Computed values

Within rev-vdW-DF2, atomic I coadsorbed with Cp on Ir(111) (Cp preadsorbed at 1.9 per nm²) (simulation cell of 1.61 nm² in the surface plane) (remark: this method missed its lab check on clean surfaces; the layer has a lower arrangement that the search missed; the clean surface's cell may differ in width) is found to have an adsorption energy relative to that on the clean surface (positive = destabilized) of 0.19 eV.

Within PBEsol on HSE06 geometries, interstitial Rh in monoclinic HfO2 (P21/c) (charge +2, spin 1/2, about Ci symmetry, nucleus: Hf with 7 O at 2.02 to 2.29 Å, 4.72 Å from the atom with the most spin, mean of 2 alike) is found to have a net spin within the atom's Voronoi cell of 0.008 electrons.

Within r2SCAN ΔSCF on r2SCAN+rVV10 geometries, a Si atom (in a molecule with no bond to the surface; bonded to O and 3 C) of intact adsorbed SiMe3(OMe) on hydroxyl-terminated α-Al2O3(0001) at a bridging OH coverage of 15.3 nm⁻² (surface coverage 0.73 nm⁻²) (remark: not checked against measurements) is found to have a core-level Si 2p3/2 binding-energy shift (relative to Si bonded to O and 3 C in gaseous SiMe3(OMe)) of -0.55 eV, an initial-state part of the Si 2p3/2 shift (relative to Si bonded to O and 3 C in gaseous SiMe3(OMe)) of 0.22 eV and a final-state (screening) part of the Si 2p3/2 shift (relative to Si bonded to O and 3 C in gaseous SiMe3(OMe)) of -0.77 eV.

When SnO (P4/nmm) is measured, a = 3.8, c = 4.84 Å (tetragonal). tetragonal tin(II) oxide (SnO) (P4/nmm) (litharge structure) was studied in optB88-vdW, where its unit-cell edge length a equals 3.857 Å and its lattice parameter c equals 4.931 Å.

The complex formed by a Mg-for-Ga substitution and a Fe-for-Ga substitution in beta-gallium sesquioxide (charge -1, spin 5/2, on the Ga site with 6 O at a mean 2.00 Å and the Ga site with 6 O at a mean 2.00 Å, about C1 symmetry, nucleus: O with 2 Ga at 1.83 to 1.84 Å and 1 Fe at 1.98 Å, 1.98 Å from the atom with the most spin) was studied in DFT-HSE06, where its smallest-magnitude principal value of the ¹⁷O hyperfine tensor equals -12.6 MHz, its intermediate-magnitude principal value of the ¹⁷O hyperfine tensor equals -14.9 MHz, its ¹⁷O principal hyperfine coupling constant (largest in magnitude) equals -19.7 MHz and its core correction A_1c to the ¹⁷O Fermi-contact hyperfine coupling equals 2.38 MHz.

Within harmonic transition-state theory on optB88-vdW//rev-vdW-DF2, H loss from adsorbed (CH3)3CNH2 to give CH3C(CH2)(CH3)NH2* and H* on Ru(0001) after preadsorption of 1.9 C5H5 per nm² (simulation cell of 1.59 nm² in the surface plane) (remark: the same calculation in rev-vdW-DF2 missed its lab check on clean surfaces' barriers; any barrier to entering the layer is left out; may be too fast, as any rise to the separated fragments isn't counted) is found to have a log₁₀ of the reaction probability per gas-surface collision at 300 °C, without blocking by the layer of -1.0.

Within PBEsol on r2SCAN geometries, La diffusing by the vacancy mechanism in cubic ScAl (Pm-3m) (Sc-site substitutional–vacancy pair, vacancy also on the Sc site) (remark: the same calculation in r2SCAN missed its lab check; the whole cell distorts, so it may depend on the cell's size; may not be converged with the cell's size; an upper bound) is found to have an E_a for diffusion at constant c_v of 1.63 eV.

One impact of a neutral 50 eV Ar atom on half-monolayer O on Mo(110), (2×1) structure with O in threefold-coordinated hollow sites (normally incident, offset 0.1 Å from the centre of the widest interatomic gap at the top, straight-line path 1.57 Å from one Mo 0.1 Å below the top and 1.60 Å from a second Mo 0.1 Å below the top, T_s = 0 K, depth positive into the host from its highest atom, negative above) was studied in r2SCAN molecular dynamics (remark: one trajectory, not a mean), where its E_k(slab) after 0.8 fs equals 0.00 eV, its E_k(slab) after 5 fs equals 0.00 eV, its E_k(slab) after 9.2 fs equals 0.00 eV, its E_k(slab) after 13.4 fs equals 0.01 eV, its E_k(slab) after 17.8 fs equals 0.08 eV and its E_k(slab) after 22.5 fs equals 1.02 eV.

a Si dangling bond (backed by three Si) near the interface of Al2O3 on Si(001) (0.9 Å into the Si from interface 1, the upper (001) face of Si against Al2O3, total charge 0, reaction: Si-H + NH3 → Si-NH2 + H2) was studied in r2SCAN+rVV10 (remark: one path at one site in one model; an end point may not be fully relaxed; more than one step, with one saddle converged; not checked against measurements), where its reverse reaction barrier equals 1.51 eV.

the reaction RhCl(CO)* → RhCl* + CO* on Si-terminated MnP-type RhSi(011) (axes b < a < c) precovered with 3.8 Cl per nm² (simulation cell of 1.58 nm² in the surface plane) was studied in RPBE//rev-vdW-DF2 (remark: the barrier may be too high, as the path starts above the reactants' lowest state; the saddle has no imaginary mode on a rigid slab; the clean surface was searched harder than the layer), where its transition-state energy relative to that on the clean surface, both referenced to the gas phase equals 0.57 eV.

Within PBEsol on HSE06 geometries, Rh on Ga's site in wurtzite GaN (P63mc) (charge +1, spin 1/2, about C1 symmetry, nucleus: Ga with 4 N at 1.93 to 1.97 Å, 3.19 Å from the atom with the most spin) (remark: the isotropic part lacks core polarization) is found to have a ⁶⁹Ga isotropic hyperfine coupling of -17.6 MHz and an anisotropic part (A∥ − a_iso)/2 of the ⁶⁹Ga hyperfine interaction of -0.91 MHz.

The recoil ejection of F from the surface of fluorinated bixbyite In2O3(111), with 10.1 F per nm² (kick along the outward normal to the F atom, which has 2 F-In bonds to the surface and lies 0.39 Å below the highest atom, 1.78 nm² cell at 0 K) was studied in r2SCAN molecular dynamics (remark: not checked against measurements), where its est. post-escape outward K.E. of F (recoil energy 5.52 eV) equals 0.28 eV and its est. post-escape outward K.E. of F (recoil energy 7.731 eV) equals 2.38 eV.

The complex formed by interstitial H and an Y-for-Zr substitution in ordered Hf0.5Zr0.5O2 (Pc) (polar orthorhombic phase, Hf and Zr in alternate (001) planes, charge +1, spin 1/2, about C1 symmetry, nucleus: Hf with 7 O at 2.05 to 2.22 Å, 2.15 Å from the atom with the most spin) was studied in PBEsol on HSE06 geometries (remark: a lower, rearranged state exists; the isotropic part lacks core polarization), where its ¹⁷⁷Hf Fermi contact hyperfine interaction equals -16.5 MHz and its dipolar ¹⁷⁷Hf hyperfine coupling constant T (A∥ = a_iso + 2T) equals 0.41 MHz.

Within DFT-HSE06, an O atom (bonded to 2 Si at 1.62 to 1.65 Å with an angle of 132°; 3.1 Å from the defect's centre; 1.5 Å into the amorphous SiO2 from the interface) at a Si dangling bond (backed by two Si and one Ge, a centre of the Pb family) (charge 0; spin moment 1 μB; 0.9 Å into the Si0.75Ge0.25 from the interface) in a stack of SiO2-capped Si0.75Ge0.25(001) pseudomorphically strained to silicon (remark: one small model of the interface; the alloy is an ordered stand-in) is found to have a ground-state intrinsic atomic orbital charge q_IAO of O of -0.91 e.

Within PBEsol ΔSCF on HSE06 geometries, a Si atom (bonded to 4 O at 1.58 to 1.81 Å; 3.9 Å from the defect's centre; 3.0 Å into the amorphous SiO2 from the interface) at an O vacancy (charge +1; spin moment 1 μB; 4.6 Å into the amorphous SiO2 from the interface) in a stack of SiO2 film on (1-100)-oriented 4H-SiC (remark: atoms' shifts narrowly missed their lab check; one small model of the interface; atoms move off their sites; the frozen core made Si's shifts 12% too large in test molecules; includes this model's interface dipole) is found to have a final-state term of ΔBE(Si 2p) vs. avg. BE inside defect-free 4H-SiC of 1.25 eV.

A Ga atom (in C4H10Ga; bonded to 2 C, and to 2 N and Al of the surface) of reacted GaEt3 (split into C4H10Ga (on Al and N) and C2H5 (on Al)) on bare, unpassivated (10-10) AlN (surface coverage 1.08 nm⁻²) was studied in PBEsol ΔSCF on r2SCAN+rVV10 geometries (remark: its lab check passed, but had no case like this; its calibration, in a metal, may not carry over; other products may be lower), where its binding energy E_b of the gallium 2p3/2 level with respect to the vacuum level of the surface without adsorbates (calibrated to one measured line) equals 1121.98 eV.